We ran optB88-vdW//rev-vdW-DF2 on the reaction Al(C2H5)2(acac)* → Al(C2H5)(acac)* + C2H5* on Al/Cu-terminated θ-CuAl2(101) (acac: acetylacetonate) (remark: the same calculation in rev-vdW-DF2 missed its lab check; the saddle has no imaginary mode on a rigid slab; the surface itself rearranges; the barrier may be too low, as DFT didn't follow the whole path; the barrier may be far too high, as the path may not begin at the reactant's lowest pose) and found that its reaction barrier measured from the adsorbed reactant is 1.01 eV and its E_TS − E(gas-phase reactant) is -0.38 eV.
We ran rev-vdW-DF2 on gaseous Zn(C8H14NO)2 (C8H14NO has SMILES CC([O-])=CC(C)=NC(C)C) (from the crystal with space group Iba2, 4 formula units per primitive cell) and found that its molecular dipole moment is 2.95 D, its minimum harmonic wave number is 35 cm⁻¹, its mean r(Zn–O) is 1.963 Å and its mean r(Zn–N) is 1.986 Å.
When an O atom (neighbours In at 2.05 Å (which has 5 O), In at 2.07 Å (6 O), In at 2.13 Å (6 O); 3.35 Å from the defect) at an O vacancy holding one H (charge +1; as H on metal; the missing O was bonded to 2 In and 1 Ga; nearest metals Ga at 2.0 Å, In at 2.3 Å, In at 2.7 Å, Zn at 3.7 Å and Ga at 3.8 Å) in amorphous multicomponent oxide with In, Ga and Zn cations in a mole ratio of 10:1:1 is calculated with LAK on r2SCAN geometries (remark: such values missed their lab check; a learned potential made the glass), the nuclear quadrupole coupling constant C_Q of ¹⁷O is 5.35 MHz and the asymmetry parameter of the nuclear quadrupole interaction is 0.47.
We ran HSE06+D3(BJ)//r2SCAN+rVV10 on a lone Na adatom on an octahedrally coordinated (1T) ZrS₂ monolayer (remark: the same calculation in r2SCAN+rVV10 missed its lab check on metal adatoms; the program warned about an electronic state; may depend on the cell and k-mesh) and found that its adatom binding energy relative to the free atom (negative = bound) is -2.573 eV.
When the decomposition of surface-bound CH₃OH to surface-bound CH₃O and H on Rh(211) with 9.4 coadsorbed CO per nm² (slab area 1.07 × 10⁻¹⁴ cm² per cell) is calculated with harmonic transition-state theory on optB88-vdW//rev-vdW-DF2 (remark: the same calculation in rev-vdW-DF2 missed its lab check on clean surfaces' barriers; the layer rearranges into a higher form than its reference, and a lower one may exist; any barrier to entering the layer is left out), the log₁₀ of the reaction probability per gas-surface collision at 300 °C, without blocking by the layer is -5.3.
When HfO₂ + 12.5 at.% Y (cation basis), orthorhombic Pbca, antipolar, with 3.12% of O sites empty to balance the dopant charge (lattice-matched to the polar phase's (111) plane under +2% biaxial strain, own minimum-energy orientation, cation disorder from a single Hf₂₈Y₄O₆₂ SQS) is calculated with GGA-PBEsol (remark: not checked against measurements), the ΔE vs. polar Pca21 film is -11.3 meV per formula unit.
We ran PBEsol ΔSCF on r2SCAN+rVV10 geometries on an O atom (in O4Ru; bonded to Ru) of reacted RuO4 (inserted into a surface bond) on chlorine-passivated Ge(100)-2×1 surface with a single Cl on every dimer atom (adsorbed at a surface density of 0.78 × 10¹⁴ per cm²) (remark: not checked against measurements; other products may be lower; less sure, as electrons probably drifted into a level that the hole pulls down) and found that its O 1s binding energy shift relative to O bonded to Ru in gas-phase RuO₄ is -2.79 eV.
We ran RPBE on rescaled rev-vdW-DF2 geometries on Cl(ads) on the Mo (100) facet (Cl coverage 1.3 atoms/nm², lowest-energy site) (remark: the same calculation in rev-vdW-DF2 missed its lab check on pure metals) and found that its ΔE_ads(Cl) referenced to HCl(g) − ½ H₂(g), exothermic negative is -1.91 eV.